First-principles data

crystal	symmetry	method	interband contribution to ε$_2$ at 3 eV	interband contribution to ε$_2$ at 5 eV
monoclinic CaIrZnGa	No. 12	DFT-r2SCAN	11	5.1